Calculated properties

crystal, method, formation energy per atom [eV per atom]
L12 Ti3Au, DFT (PBEsol), -0.28